r2SCAN ΔSCF on r2SCAN+rVV10 geometries predicts that a surface Si atom (bonded to H and 3 N; 0.2 Å below the adsorbate-free surface's top heavy atom; one of 2 alike) beside reacted GeH4 (split into GeH3 (on N and Si) and H (on Si)) on bare β-Si3N4(0001) (coverage 0.67 per nm²) (remark: its lab check passed, but had no case like this; the surface is metastable, as it has a lower form; other products may be lower) has a binding energy Eb of the silicon 2p3/2 level with respect to the vacuum level of the surface without adsorbates (calibrated to one measured line) of 107.15 eV, a Si 2p3/2 binding energy shift relative to the substrate peak of 0.34 eV, an initial-state contribution to the Si 2p3/2 core-level shift relative to the substrate peak of 0.21 eV and a final-state (screening) contribution to the Si 2p3/2 binding energy shift from the substrate line of 0.13 eV.